Calculated properties

Crystal & Space group & Case & Functional & Result & experimental value \\
\hline
rock-salt InN & Fm-3m & started as Cmcm & GGA-PBE & ρ$_{calc}$ 8.198 g/cc; avg. NN distance r$_{NN}$ 2.354 Å; lattice parameter a 4.708 Å; shortest In nearest-neighbor distance 2.354 Å & InN (wurtzite, P63mc): density 6.88 g/cm³ (300 K) \\
Hf$_{2}$Zr$_{3}$Se$_{10}$ & R$\bar{3}$m & - & GGA-PBE & ρ$_{calc}$ 7.043 g/cc; avg. NN distance r$_{NN}$ 2.684 Å; lattice parameter a 5.021 Å; cell parameter along the c axis 46.01 Å; average Se-site bond length (4 nearest neighbors) 2.865 Å & - \\